DFT results

[optB86b-vdW] Mg2PbS3, (11-20)-oriented film, about 8 Å thick (on the ordered crystal's own axes), with Zn for the outermost Pb: ionisation energy = 5.87 eV